{"compound": "NbTaSn₂O₇", "space_group": "Cm", "method": "r²SCAN", "volume [Å³ per atom]": 14.1}